Computed values

When a film of Cu(111) on scheelite-type PbWO₄(101) is calculated with r²SCAN+rVV10 with HSE06 band edges, the electron barrier is 1.98 eV.

We ran r²SCAN+rVV10 with HSE06 band edges on Pt(111) (Fm3̄m) on a ZnAl₂O₄(111) (Fd3̄m) substrate, fit 2 (remark: this method failed a lab check: a barrier's change between two metals on one substrate) and found that its electron barrier is 3.19 eV and its hole barrier is 2.85 eV.

When R-3m PtCoO2(0001) on C2/m In2Ge2O7(110), fit 2 is calculated with r²SCAN+rVV10 with HSE06 band edges (remark: this method failed a lab check: a barrier's change between two metals on one substrate), the electron barrier is 0.712 eV and the hole barrier is 3.17 eV.

We ran r²SCAN+rVV10 with HSE06 band edges on NbIr₃(110) (Pm3̄m) on a Ca₃SiO(100) (Pnma) substrate (remark: this method failed a lab check: a barrier's change between two metals on one substrate) and found that its electron barrier is 0.324 eV and its hole barrier is 0.230 eV.

When Ni₂B(101) (I4/mcm) on a ZnO(101̄0) (P6₃mc) substrate is calculated with r²SCAN+rVV10 with HSE06 band edges (remark: this method failed a lab check: a barrier's change between two metals on one substrate), the electron barrier is 0.144 eV and the hole barrier is 2.38 eV.

When TmIn₃(100) (Pm3̄m) on a SrSe(100) (Fm3̄m) substrate is calculated with r²SCAN+rVV10 with HSE06 band edges (remark: this method failed a lab check: a barrier's change between two metals on one substrate; 4f levels left out), the electron barrier is 0.334 eV and the hole barrier is 2.61 eV.

When monolayer MoSSe (Se side down) on Ca2N is calculated with r²SCAN+rVV10 with HSE06 band edges (remark: this method failed a lab check: a barrier's change between two contacts, against spectra), the electron barrier is 0.415 eV and the hole barrier is 1.53 eV.

When Ni₂In₃(0001) (P3̄m1) on a BaSi₂O₅(100) (Pnma) substrate is calculated with r²SCAN+rVV10 with HSE06 band edges (remark: this method failed a lab check: a barrier's change between two metals on one substrate), the electron barrier is 2.53 eV and the hole barrier is 4.15 eV.

We ran r²SCAN+rVV10 with HSE06 band edges on Fm-3m TaC(100) on P-1 HfZrO4(001) [baddeleyite (001)], fit 2 (remark: this method failed a lab check: a barrier's change between two metals on one substrate) and found that its electron barrier is 1.72 eV and its hole barrier is 3.65 eV.

We ran r²SCAN with HSE06 band edges on Pd on AlAs(110) (remark: this method failed a lab check: a barrier's change between two contacts on one III–V crystal; this method failed a lab check: a barrier's change between two nitrides or other such compounds on Si or Ge) and found that its electron barrier is 1.04 eV and its hole barrier is 0.958 eV. In the lab, Pd on AlAs shows a Schottky barrier for electrons of 1 eV (300 K, n-type, highest reported value).

We ran r²SCAN+rVV10 with HSE06 band edges on Ni₃Sn₄(001) (C2/m) on a Sc₂Te₃(001) (Fddd) substrate (remark: this method failed a lab check: a barrier's change between two metals on one substrate) and found that its electron barrier is 0.197 eV and its hole barrier is 0.131 eV.

We ran r²SCAN+rVV10 with HSE06 band edges on P63/mmc NbSe2(0001) on Pca21 ZrO2(110) (remark: this method failed a lab check: a barrier's change between two metals on one substrate) and found that its electron barrier is 4.05 eV and its hole barrier is 1.46 eV.